| crystal | theory | remark | thermodynamic threshold (T = 0 K) [eV] |
|---|---|---|---|
| gas-phase dissociative ionization e⁻ + SiCl3(NHMe) → SiCl2(NHMe) + Cl⁺ + 2 e⁻ | r2SCAN-D4//ωB97X-D3(BJ) | not checked against measurements | 17.64 |